{"compound": "interstitial H atom close to the interface of HfO₂/SiO₂ with Si₀.₇₅Ge₀.₂₅(001) pseudomorphically strained to Si", "system": "0.3 Å into the amorphous SiO2 from interface 4, the lower (001) face of Si0.75Ge0.25 against SiO2, bonded to 1 O at charge +1, bonded to 1 Si at charge -1", "method": "TASK", "remark": "one site in one model; its rebonding leaves an atom further out short of a bond; not converged with the cell's size; its depth differs with its charge; the same calculation in HSE06 missed its lab check", "disproportionation energy U_eff for 2 D^q → D^(q+1) + D^(q−1), q = 0 [eV]": -1.73}
{"compound": "(0001) surface of β-Si₃N₄ terminated by NH₂ (6.0 nm⁻²) and NH (6.0 nm⁻²)", "system": "etch step (*N)2(*NH)Si(CH3) + HCl(g) → (*N)2(*NH)SiCl + CH4(g) (HCl replacing CH3), 1.50 nm² surface cell", "method": "transition-state theory on RPBE//r2SCAN+rVV10", "remark": "r2SCAN+rVV10 missed its lab check on barriers; a higher saddle may lie on the way; the saddle may be that of another motion; this method's largest rise lies between other states", "log10 reaction rate (s⁻¹ per free site, from gas, 1 Torr, 250 °C)": -9.8, "log10 reaction rate (s⁻¹ per free site, from gas, 1 Torr, 600 °C)": -4.3}